Compound & Space group & System & Functional & Remark & Change in relaxed cleavage energy per platinum atom (energy of segregation from the crystal to the cleaved surface, negative means embrittlement) [eV] & Relative change in relaxed W$_{sep}$ vs. the pure crystal [%] \\
\hline
Al & Fm-3m & cleavage through a sheet of Pt on Al sites in the (111) plane, 3.63 Pt per nm² or 1 per 4 primitive cells of the plane, neutral cell, cut between atomic planes 2.30 Å apart & r2SCAN meta-GGA & this method missed its lab check & -0.03 & -0.8 \\
Cu & Fm$\bar{3}$m & brittle cleavage along a (111) sheet of Pt solutes occupying Cu lattice sites, platinum sheet concentration 4.52/nm², equivalent to 1 in every 4 primitive planar cells, neutral supercell, split at an interlayer distance of 2.06 Å & r2SCAN+rVV10 on r2SCAN geometries & the same calculation in r2SCAN missed its lab check & -0.08 & -1.5 \\